Calculated properties

1. a shorted capacitor of polar (Pca21) Hf0.5Zr0.5O2 (001) between Mo(110) electrodes, 8 cation planes thick, ordered alloy, bcc Mo strained to fit the film, abrupt single-domain model, polarization counted from cubic fluorite, with Hf in place of all the outermost cations at its top interface, polarized toward the top interface: HSE06 band edges on the r²SCAN+rVV10 line-up (remark: this method missed its lab check) Φ_n (P pointing away from the interface) 1.98 eV, electron barrier height for polarization directed toward the interface 1.93 eV, hole Schottky barrier height with polarization pointing away from the interface 3.79 eV, Schottky barrier for holes Φ_Bp (P toward the contact) 3.83 eV
2. short-circuited Au(111)/ZrO2(001)/Au(111) capacitor with a polar Pca2_1 film, 8 cation layers thick, fcc Au strained to match the film, abrupt interfaces, single domain, polarization referenced to cubic fluorite: PBEsol on r²SCAN+rVV10 geometries (remark: the same calculation in HSE06 missed its lab check; an electrode reconstructed) Φ_n (P pointing away from the interface) 2.37 eV, electron barrier height for polarization directed toward the interface 2.54 eV, hole Schottky barrier height with polarization pointing away from the interface 1.53 eV, Schottky barrier for holes Φ_Bp (P toward the contact) 1.37 eV
3. metal-ferroelectric-metal stack of (001)-oriented P4mm PbZr0.5Ti0.5O3 and Ir(001) electrodes at zero bias, 16 cation planes thick, ending in (Zr,Ti)O2 below and PbO above, ordered alloy, fcc Ir strained to fit the film, abrupt single-domain model, polarized away from the top interface: LDA on r²SCAN+rVV10 geometries (remark: the same calculation in HSE06 missed its lab check; a band edge is near the Fermi level in r2SCAN+rVV10, so carriers may spill into the film) Φ_n (P pointing away from the interface) 1.21 eV, electron barrier height for polarization directed toward the interface 0.05 eV, hole Schottky barrier height with polarization pointing away from the interface 1.14 eV, Schottky barrier for holes Φ_Bp (P toward the contact) 2.30 eV
4. t-PbZr0.5Ti0.5O3(001) (space group P4mm) between Ni-terminated NiAl(001) electrodes in short circuit, 16 cation planes thick, ending in (Zr,Ti)O2 below and PbO above, ordered alloy, CsCl-type NiAl strained to fit the film, abrupt single-domain model, polarized toward the top interface: PBEsol with a finer k-mesh on r²SCAN+rVV10 geometries (remark: the same calculation in HSE06 missed its lab check) Φ_n (P pointing away from the interface) 1.20 eV, electron barrier height for polarization directed toward the interface 0.54 eV, hole Schottky barrier height with polarization pointing away from the interface 1.20 eV, Schottky barrier for holes Φ_Bp (P toward the contact) 1.86 eV
5. short-circuited capacitor of tetragonal P4mm PbZr0.5Ti0.5O3(001) with O-terminated RuO2(101) electrodes, 11 cation planes thick, ending in (Zr,Ti)O2, ordered alloy, rutile RuO2 strained to fit the film, abrupt single-domain model: spin-polarized r²SCAN+rVV10 on geometries relaxed without spin (remark: the same calculation in HSE06 missed its lab check; the electrode is strained by up to 5.5%; an electrode reconstructed; sensitive to spin) Φ_n (P pointing away from the interface) 2.34 eV, electron barrier height for polarization directed toward the interface 1.06 eV, hole Schottky barrier height with polarization pointing away from the interface 0.50 eV, Schottky barrier for holes Φ_Bp (P toward the contact) 1.77 eV
6. shorted capacitor of wurtzite Al0.67Sc0.33N (0001) on Al(111) and under Ru(0001), 8 cation planes thick, ordered alloy with zigzag chains of the rarer cation, fcc Al and hcp Ru strained to fit the film, abrupt single-domain model, polarized away from the top interface: RPBE on r²SCAN+rVV10 geometries (remark: the same calculation in HSE06 missed its lab check) Φ_n (P pointing away from the interface) 1.15 eV, electron barrier height for polarization directed toward the interface 0.88 eV, hole Schottky barrier height with polarization pointing away from the interface 1.71 eV, Schottky barrier for holes Φ_Bp (P toward the contact) 1.98 eV
7. a shorted capacitor of tetragonal (P4mm) PbZr0.5Ti0.5O3 (001) between Rh-ended RhAl(001) electrodes, 16 cation planes thick, ending in (Zr,Ti)O2 below and PbO above, ordered alloy, CsCl-type RhAl strained to fit the film, abrupt single-domain model, polarized toward the top interface: RPBE on r²SCAN+rVV10 geometries (remark: the same calculation in HSE06 missed its lab check; the electrode is strained by up to 5.2%) Φ_n (P pointing away from the interface) 1.33 eV, electron barrier height for polarization directed toward the interface 0.87 eV, hole Schottky barrier height with polarization pointing away from the interface 1.16 eV, Schottky barrier for holes Φ_Bp (P toward the contact) 1.63 eV
8. short-circuited WN/wz-Al0.86Sc0.14N/WN heterostructure (W-terminated electrodes, all layers (0001)-oriented), thickness 8 cation layers, zigzag-chain ordering of the minority cation, WN in the NiAs structure strained to the film's in-plane lattice, single domain, abrupt interfaces: TASK on r²SCAN+rVV10 geometries (remark: the same calculation in HSE06 missed its lab check) Φ_n (P pointing away from the interface) 1.70 eV, electron barrier height for polarization directed toward the interface 2.50 eV, hole Schottky barrier height with polarization pointing away from the interface 2.88 eV, Schottky barrier for holes Φ_Bp (P toward the contact) 2.07 eV
9. short-circuited Pd(111)/Hf0.5Zr0.5O2(001)/Pd(111) capacitor with a polar Pca2_1 film, 8-cation-layer film, cation-ordered, fcc Pd electrodes strained to the film's lattice, monodomain, sharp interfaces, polarization referenced to the cubic fluorite phase: self-consistent HSE06 on r²SCAN+rVV10 geometries (remark: the same calculation in HSE06 missed its lab check; the electrode is strained by up to 5.4%; a hybrid is unreliable in the metal) Φ_n (P pointing away from the interface) 2.85 eV, electron barrier height for polarization directed toward the interface 3.53 eV, hole Schottky barrier height with polarization pointing away from the interface 2.91 eV, Schottky barrier for holes Φ_Bp (P toward the contact) 2.23 eV
10. a shorted capacitor of wurtzite Al0.86B0.14N (0001) between N-ended MoN(0001) electrodes, 8 cation planes thick, ordered alloy with zigzag chains of the rarer cation, NiAs-type MoN strained to fit the film, abrupt single-domain model: PBEsol with a finer k-mesh on r²SCAN+rVV10 geometries (remark: the same calculation in HSE06 missed its lab check; the electrode is strained by up to 6.4%; an electrode reconstructed; sensitive to spin) Φ_n (P pointing away from the interface) 3.80 eV, electron barrier height for polarization directed toward the interface 2.43 eV, hole Schottky barrier height with polarization pointing away from the interface 0.49 eV, Schottky barrier for holes Φ_Bp (P toward the contact) 1.86 eV
11. shorted capacitor of tetragonal (P4mm) PbTiO3 (001) on SrO-ended SrRuO3(001) and under SrO-ended SrMoO3(001), 17 cation planes thick, ending in TiO2, cubic perovskite SrRuO3 and cubic perovskite SrMoO3 strained to fit the film, abrupt single-domain model, polarized away from the top interface: RPBE on r²SCAN+rVV10 geometries (remark: the same calculation in HSE06 missed its lab check; carriers spilled into the film in r2SCAN+rVV10, so barriers and fields reflect a pinned band edge, not the interface) Φ_n (P pointing away from the interface) 0.68 eV, electron barrier height for polarization directed toward the interface -0.37 eV, hole Schottky barrier height with polarization pointing away from the interface 1.05 eV, Schottky barrier for holes Φ_Bp (P toward the contact) 2.10 eV
12. a shorted capacitor of polar (Pca21) ZrO2 (001) between C-ended TaC(111) electrodes, 8 cation planes thick, rock-salt TaC strained to fit the film, abrupt single-domain model, polarization counted from cubic fluorite: PBEsol with a finer k-mesh on r²SCAN+rVV10 geometries (remark: the same calculation in HSE06 missed its lab check; an electrode reconstructed) electron barrier height for polarization directed toward the interface 2.00 eV, Schottky barrier for holes Φ_Bp (P toward the contact) 1.90 eV